Crystal, Symmetry, System, Theory, Remark, Formation energy E_f [eV], measured
WSeTe, P-6m2, "neutral tellurium monovacancy, 24-atom cell, chemical potentials of the pure elements", rev-vdW-DF2, -, 2.13, -
TaNbCN, P3m1, "neutral carbon monovacancy (next to 6 Ta), 32-atom cell, chemical potentials of the pure elements", PBEsol, -, 1.52, -
InAlN2, I-42d, "neutral Al-on-In antisite, 32-atom cell, from the pure elements", PBEsol+D3(BJ), doubtful: it includes the strain energy of another functional's geometry, -2.60, -
Ga4TeSeS2, P3m1, "neutral Te-on-S antisite (site 1 of 2), 32-atom cell, from the pure elements", PBE+D3, doubtful: it includes the strain energy of another functional's geometry, 0.81, -
InGaAl2O6, R3, "neutral indium on the gallium site, 40-atom cell, chemical potentials of the pure elements", WC, doubtful: it includes the strain energy of another functional's geometry, 1.08, -
GaAlN2, P3m1, "neutral gallium monovacancy, 36-atom cell, chemical potentials of the pure elements", PBEsol, -, 7.65, -
Si2CGe, P-4m2, "neutral carbon monovacancy, 32-atom cell, chemical potentials of the pure elements", PBEsol, doubtful, 0.32, -
Nb2S3Se, P3m1, "neutral selenium on the sulfur site (site 1 of 3), 24-atom cell, chemical potentials of the pure elements", PBE+D3(BJ), -, 0.44, -
CdHgTe2, Cm, "neutral mercury monovacancy (site 2 of 3), 36-atom cell, chemical potentials of the pure elements", PET-OMat-S (machine-learned potential), -, 1.39, -
MgZnO2, R-3m, "neutral zinc monovacancy, 28-atom cell, chemical potentials of the pure elements", PBE, -, 4.65, -
AuGa8Sb, C2, "neutral gallium monovacancy (3-fold site), 30-atom cell, chemical potentials of the pure elements", revPBE, doubtful: it includes the strain energy of another functional's geometry, 0.23, -
In2PAs, P3m1, "neutral phosphorus monovacancy, 36-atom cell, chemical potentials of the pure elements", PET-OMat-S+D3(BJ) (machine-learned potential), -, 2.20, -
Ge3Si3N8, P-6, "neutral nitrogen monovacancy (next to 2 Ge and 1 Si), 28-atom cell, chemical potentials of the pure elements", PBEsol, doubtful, 3.23, -
ZnSnP2, P-4m2, "neutral tin monovacancy, 32-atom cell, chemical potentials of the pure elements", r2SCAN, doubtful, 4.77, -
face-centered cubic Au, -, "neutral vacancy, 27-atom cell, chemical potentials of the pure elements", PET-OMat-S (machine-learned potential), -, 0.24, Au (Fm-3m): vacancy formation energy = 0.95 eV (monovacancy)
TaWS2Se2, P-6m2, "neutral S vacancy, 24-atom cell, from the pure elements", PET-OMAD-S (machine-learned potential), doubtful: it includes the strain energy of another functional's geometry, 3.64, -
ScAl3O6, R3, "neutral aluminum monovacancy (site 3 of 3), 40-atom cell, chemical potentials of the pure elements", PBEsol, -, 11.92, -
In2Ga2AlAs5, Cm, "neutral arsenic monovacancy (next to 3 Ga and 1 In), 30-atom cell, chemical potentials of the pure elements", LDA, -, 2.82, -
AuCdSb, F-43m, "neutral cadmium self-interstitial, 24-atom cell, chemical potentials of the pure elements", PBEsol, -, 1.56, -
SnGeO4, Cmmm, "neutral tin monovacancy, 24-atom cell, chemical potentials of the pure elements", SevenNet-l3i5 (machine-learned potential), -, 10.47, -
SnGe3, Fmm2, "neutral Ge vacancy (next to 3 Ge and 1 Sn), 32-atom cell, Sn-rich", MACE-MPA-0 (machine-learned potential), doubtful: a label or description may not fit the structure that was computed, 1.12, -
In4Te5S, Cm, "neutral tellurium monovacancy (site 2 of 3), 30-atom cell, chemical potentials of the pure elements", PBEsol, -, 1.35, -
GaAl2As3, P3m1, "neutral arsenic monovacancy (next to 3 Al and 1 Ga), +1% biaxial strain in the (0001) plane (cubic {111}), 54-atom supercell, referenced to the pure elements", LDA, doubtful: it includes the strain energy of another functional's geometry, 3.98, -
In2Al4NP5, P1, "neutral phosphorus on the aluminum site (site 3 of 4), 24-atom cell, chemical potentials of the pure elements", PBEsol, -, 2.20, -
SnSiO4, Cmmm, "neutral Si vacancy, 24-atom cell, from the pure elements", MACE-MPA-0 (machine-learned potential), -, 12.88, -
zinc-blende GaP, -, "neutral phosphorus monovacancy, 32-atom simulation cell, Ga-rich chemical potentials", SevenNet-l3i5+D3(BJ) (machine-learned potential), -, 1.92, -
TlGaPAs, R3m, "neutral interstitial hydrogen, 28-atom cell, chemical potentials of the pure elements", PBEsol, -, 1.01, -
Hf3ZrO8, Amm2, "neutral oxygen monovacancy (site 1 of 6), 24-atom cell, chemical potentials of the pure elements", SevenNet-l3i5 (machine-learned potential), -, 6.06, -
Al2AsP, P-4m2, "neutral Al-on-As antisite, 32-atom cell, from the pure elements", PBEsol, -, 3.91, -
Nb2Mo2SSe7, P3m1, "neutral selenium monovacancy (site 4 of 7), 36-atom cell, chemical potentials of the pure elements", rev-vdW-DF2, -, 2.57, -
SnSi4C5, I-4m2, "neutral silicon on the carbon site (site 1 of 3), 50-atom cell, chemical potentials of the pure elements", PBE+D3, doubtful: it includes the strain energy of another functional's geometry, 3.06, -
AlIn3P4, P-43m, "neutral aluminum on the phosphorus site, 32-atom cell, chemical potentials of the pure elements", PBEsol, doubtful: it includes the strain energy of another functional's geometry, 3.03, -